We ran r2SCAN (Freysoldt) on three-coordinate fluorine with a neighboring silicon atom in polar-phase HfO2 at a relative chemical potential Δμ(O) of −3.7 eV (remark: Fermi level 2 eV below the conduction edge) and found that its formation energy of the defect is 1.18 eV.